First-principles data

According to WC, CsCdP [P-6m2] (remark: doubtful: the gap is so narrow that the bands may be inverted) has a mh* (harmonic average over directions) of 0.187 m0. According to DFT-r2SCAN, β-HgS has a cell parameter a of 5.939 Å, a D_calc of 7.378 g/cm^3, an average nearest-neighbour interatomic distance of 2.571 Å and an avg. distance from Hg to its 4 NNs of 2.571 Å. In experiments on it, a = 5.851 Å (β, single crystal) and the density is 7.7 g/cm³ (metacinnabar (α', cubic)). At the DD-r²SCANH level, Ag2HfI6 [R-3] shows a calculated lowest direct bandgap of 2.975 eV. At the DFT-HSE06 level, K2CdF6 [Fm-3m] (in the unit cell of Rb2CdF6) (remark: doubtful: a missing or small moment may come from starting with too little spin, or none) shows a N(E) within ~0.2 eV of EF of 0.935 states/eV per atom.